{"compound": "hafnium oxide", "space_group": "Pca2₁", "system": "W incorporated on the Hf sublattice (W(Hf)), total spin moment of 1 μB in the +1 charge state and 2 μB in the 0 charge state", "method": "r²SCAN", "remark": "such energies were too low in their lab check", "vertical PL energy, conduction band electron captured by the defect at q = +1 [eV]": 1.33, "E_opt (vertical), electron photoionization to the conduction band from charge 0 [eV]": 3.07, "classical (Franck-Condon) emission energy for radiative hole capture at charge 0 [eV]": 1.86, "E_abs for hole photoemission to the valence band from q = +1 (vertical) [eV]": 3.61}
{"compound": "HfZrO4", "space_group": "Pc", "system": "W on Hf's site next to interstitial H, net spin 2 μB at charge -1 and 1 μB at charge -2, in a metastable form at charge -1", "method": "HSE", "remark": "the host also self-traps holes; such energies were too low in their lab check", "classical (Franck-Condon) emission energy for radiative hole capture at charge -2 [eV]": 3.33}
{"compound": "rutile TiO2", "space_group": "P42/mnm", "system": "Al on Ti's site, net spin 1 μB at charge 0 and 0 μB at charge -1", "method": "HISS", "remark": "depends on the cell's size; such values missed their lab check", "vertical PL energy, conduction band electron captured by the defect at q = 0 [eV]": 1.64}
{"compound": "wurtzite gallium nitride", "system": "complex of Fe incorporated on the Ga sublattice and the N vacancy (Fe(Ga)–V(N)), spin-polarized, total moment 5 μB at charge state +3 and 4 μB at charge state +2, not the lowest-energy structure but a metastable one at charge state +2", "method": "HSE", "remark": "such energies were too low in their lab check", "vertical PL energy, conduction band electron captured by the defect at q = +3 [eV]": 1.85, "E_abs for hole photoemission to the valence band from q = +3 (vertical) [eV]": 1.36}